DFT results

Y₅Pd₂Te₂ (yttrium palladium telluride) (Cmce, No. 64), (100) face by DFT (r2SCAN) -> CH₄ adsorption energy ΔE_ads in the molecular state from r2SCAN -0.12 eV
Na₂MnO₂ (sodium manganese oxide) (C2/c, No. 15), (100) face by DFT (r2SCAN) -> CH₄ adsorption energy ΔE_ads in the molecular state from r2SCAN -0.09 eV
intermetallic CaZn₂ (Imma, No. 74), (011) face by DFT (r2SCAN) -> CH₄ adsorption energy ΔE_ads in the molecular state from r2SCAN -0.16 eV
intermetallic TaPd (P4/nmm, No. 129), (110) face by DFT (r2SCAN) -> CH₄ adsorption energy ΔE_ads in the molecular state from r2SCAN -0.13 eV
HfGaGe (hafnium gallium germanide) (Cmcm, No. 63), (010) face by DFT (r2SCAN) -> CH₄ adsorption energy ΔE_ads in the molecular state from r2SCAN -0.06 eV
CaPtZn2 (Pnma), (011) surface by DFT (r2SCAN) -> CH₄ adsorption energy ΔE_ads in the molecular state from r2SCAN -0.18 eV
intermetallic AgZn₂Al (Pmm2, No. 25), (101) face by DFT (r2SCAN) -> CH₄ adsorption energy ΔE_ads in the molecular state from r2SCAN -0.10 eV
CuMg₂InS₄ (copper magnesium indium sulfide) (I4̄2m, No. 121), (102) face by DFT (r2SCAN) -> CH₄ adsorption energy ΔE_ads in the molecular state from r2SCAN -0.24 eV